Computed values

## IrScY (space group Pnma)
PBEsol results
atomic volume: 21 Å3/atom

## kusachiite (bismuth cuprate), substitutional Zn impurity at the Bi site, site fraction 1/8
HSE06 results
remark: not the ground state
computed gap between the highest occupied and lowest unoccupied levels: 0.000 eV
net spin magnetic moment per cell: 3 μ_B
largest local magnetic moment (spin contribution): 0.705 μ_B